Computed values

Formula  Space group  Case  Method  DOS within ~0.2 eV of E_F [states/eV per atom]
RuPtAgAl3  Amm2, No. 38  same cell size and shape as RuPtCuAl3  BLYP  0.485
YGa2Ge2  I4/mmm, No. 139  -  optB88-vdW  0.356
CaMg2Au3  P4/mmm, No. 123  -  HSE12  0.269
Ir2Cd3  P-3m1  on the lattice of Ir2In3  BEEF-vdW  0.741